Computed values

## reaction Rh(CH2CHCHCH2)(Cp)* → Rh(CH2CHCHCH2)* + (Cp)* on Rh(111)
harmonic transition-state theory on rev-vdW-DF2 results
remark: this method missed its lab check on barriers; an adsorbate's ring lies on the surface, and has nearly left its metal; the saddle has no imaginary mode on a rigid slab
log10 k_fwd (s⁻¹) at 200 °C: 12.3
log10 k_fwd (s⁻¹) at 300 °C: 12.3
log10 k_fwd (s⁻¹) at 400 °C: 12.3

## MoCl4* + B* → MoCl3* + BCl* over Mo(321) at an B precoverage of 16.2 per nm², surface cell area 1.11 nm²
harmonic transition-state theory on RPBE//rev-vdW-DF2 results
remark: a pose with a barely broken bond is lower; an adsorbed state may be short-lived; it may split as it lands; the search may have missed a lower arrangement of the layer; only an estimate, as no saddle converged; may be too fast, as any rise to the separated fragments isn't counted
lg(k_f/s⁻¹) at 200 °C, site-normalised, unit coverages: 11.7
lg(k_f/s⁻¹) at 300 °C, site-normalised, unit coverages: 11.9
lg(k_f/s⁻¹) at 400 °C, site-normalised, unit coverages: 12.1

## the reaction Ru(C6H6)(tmm)* → Ru(CH2C(CH)CH2)(C6H6)* + H* on Ru(0001) precovered with 7.5 CO per nm², 1.59 nm² cell, tmm: trimethylenemethane
harmonic transition-state theory on optB88-vdW//rev-vdW-DF2 results
remark: the same calculation in rev-vdW-DF2 missed its lab check on clean surfaces' barriers; may be too fast, as any rise to the separated fragments isn't counted
log10 k_fwd (s⁻¹) at 200 °C: 10.2
log10 k_fwd (s⁻¹) at 300 °C: 10.7
log10 k_fwd (s⁻¹) at 400 °C: 11.0

## reaction Ir(MeCp)(chd)* + O* → Ir(cyclo[CH2CHCHCHCHCH])(MeCp)* + OH* on Ir(100), chd: 1,3-cyclohexadiene
harmonic transition-state theory on rev-vdW-DF2 results
remark: this method missed its lab check on barriers; an adsorbate's ring lies on the surface, and has nearly left its metal; DFT didn't follow the whole path
lg(k_f/s⁻¹) at 200 °C, site-normalised, unit coverages: 7.4
lg(k_f/s⁻¹) at 300 °C, site-normalised, unit coverages: 8.3
lg(k_f/s⁻¹) at 400 °C, site-normalised, unit coverages: 8.9